{"compound": "YScWO6", "space_group": "P-31c, #163", "system": "positive charge carriers (holes)", "method": "r²SCAN + spin-orbit coupling", "thermopower at 600 K for a doping level of 1e+18 cm⁻³ [μV K⁻¹]": 855, "thermopower at 600 K for a doping level of 1e+19 cm⁻³ [μV K⁻¹]": 657, "thermopower at 600 K for a doping level of 1e+20 cm⁻³ [μV K⁻¹]": 458, "thermopower at 600 K for a doping level of 1e+21 cm⁻³ [μV K⁻¹]": 260}
{"compound": "nickel hexathiohypodiphosphate (NiPS3)", "space_group": "C2/m, #12", "system": "at T = 600 K", "method": "r²SCAN+rVV10", "cubic anharmonic force as a percentage of the harmonic force at classical thermal displacements": 21, "four-phonon percentage of the total scattering rate of heat-carrying phonons": 8, "off-diagonal contribution to lattice thermal conductivity in percent": 5}
{"compound": "BaCu2F8", "space_group": "C2, #5", "method": "DFT (r2SCAN)", "maximum polar LO phonon wavenumber [cm-1]": 686}
{"compound": "Ti6Ni7Al16", "space_group": "Fm-3m, #225", "method": "DFT (r2SCAN)", "single-axis rms displacement u_rms (Ti, 298 K) [angstrom]": 0.086, "single-axis rms displacement u_rms (Ni, 298 K) [angstrom]": 0.069, "single-axis rms displacement u_rms (Al, 298 K) [angstrom]": 0.069}
{"compound": "BaMn(BO3)2", "space_group": "R-3, #148", "system": "at T = 300 K", "method": "r²SCAN+U", "cutoff frequency for 50% of the phonon heat transport in 100 nm grains [cm-1]": 102, "cutoff frequency for 90% of the phonon heat transport in 100 nm grains [cm-1]": 330}
{"compound": "foordite (tin niobate)", "method": "DFT (r2SCAN)", "remark": "without LO-TO splitting", "highest-frequency Γ mode without LO–TO splitting [cm-1]": 894}
{"compound": "Ba2BiSb2", "space_group": "Immm", "method": "PBEsol + spin-orbit coupling", "SC gap [meV]": 0.51, "relative spread of SC gap values [%]": 53, "λL [nm]": 80, "coherence length in the superconducting state [nm]": 140, "renormalized Sommerfeld coefficient γ0(1 + λep) [mJ/(K² mol of formula units)]": 8.8, "electronic density of states N(EF) for both spin directions [per eV per atom]": 0.41}
{"compound": "CaSb2F12", "space_group": "P-1", "method": "r²SCAN+rVV10", "vib. free energy (50 K) [meV per atom]": 56, "vib. free energy (100 K) [meV per atom]": 52, "vib. free energy (200 K) [meV per atom]": 37, "vib. free energy (298 K) [meV per atom]": 14, "vib. free energy (600 K) [meV per atom]": -94, "vib. free energy (1000 K) [meV per atom]": -294}
{"compound": "Ca2SnTe3", "space_group": "Immm, #71", "method": "r²SCAN+rVV10", "Te a-axis RMS displacement at 298 K [angstrom]": 0.101, "u_rms(Te) along b at 298 K [angstrom]": 0.110, "rms displacement of Te along c at 298 K [angstrom]": 0.102}
{"compound": "ordered W0.875Mo0.125", "space_group": "Im-3m, #229", "system": "at T = 600 K", "method": "DFT (r2SCAN)", "remark": "metallic, and in good metals electrons carry most of the heat; by r2SCAN, their part is 140 W/(m K) at 300 K; the lattice part leaves out scattering by electrons, so may be too high", "lattice contribution to the thermal conductivity [W/m-K]": 32, "isotope-pure lattice thermal conductivity (LTC) [W/m-K]": 34, "lattice contribution to the thermal conductivity with 100 nm grains [W/m-K]": 19, "thermal diffusivity due to phonons [mm²/s]": 12, "CV per unit volume [MJ/(m³ K)]": 2.57, "heat-capacity-weighted mean anharmonic linewidth relative to frequency (%)": 0.20}
{"compound": "ordered Ba0.5Sr0.5As", "space_group": "P-62m, #189", "system": "at T = 300 K", "method": "r²SCAN+rVV10", "phonon frequency below which 50% of the heat is carried [cm-1]": 49, "phonon frequency below which 90% of the heat is carried [cm-1]": 102}
{"compound": "CdGa4As4S", "space_group": "R3m", "method": "DFT (r2SCAN)", "shortest Ga–S bond length [angstrom]": 2.30, "shortest Ga–As bond length [angstrom]": 2.45, "shortest Cd–S bond length [angstrom]": 2.56}
{"compound": "LaMg3Sb3", "space_group": "R-3, #148", "method": "r²SCAN + spin-orbit coupling", "remark": "The undoped crystal's own electrons and holes change the coefficient by 10 μV/K or more up to 10¹⁸ per cm³ at 900 K, and the second set's often at heavier doping and lower temperature too. Those values hang on the gap, and on giving electrons and holes the same relaxation time. r2SCAN usually makes a gap too narrow. HSE06 gives these bands a gap of 0.97 eV", "intrinsic σ/τ at 600 K [×10¹⁸ per Ω m s]": 0.0013, "intrinsic σ/τ at 900 K [×10¹⁸ per Ω m s]": 0.041}
{"compound": "CaIn2CrF6", "space_group": "Pmmn, #59", "method": "hybrid DFT (HSE06)", "electronic contribution to the dielectric constant": 3.14, "index of refraction (n)": 1.77, "refractive index anisotropy (Δn)": 0.037, "sub-bandgap reflectance": 0.077, "electronic part of the polarisability (αel) [Å³ per formula unit]": 16.6}
{"compound": "MgGa2TeSe3", "space_group": "P1, #1", "method": "r²SCAN and r²SCAN+rVV10", "remark": "signs depend on the cell's orientation", "electrooptic constant r41 [pm/V]": -3.68, "electrooptic constant r52 [pm/V]": -3.57, "electrooptic constant r63 [pm/V]": -3.34, "electrooptic constant r23 [pm/V]": -1.26, "electrooptic constant r11 [pm/V]": -1.25, "electrooptic constant r53 [pm/V]": -1.02}
{"compound": "FeAs3O9", "space_group": "Cc", "method": "r²SCAN+U", "Fe-projected mean phonon frequency [cm-1]": 242, "As-projected mean phonon frequency [cm-1]": 324, "O-projected mean phonon frequency [cm-1]": 463}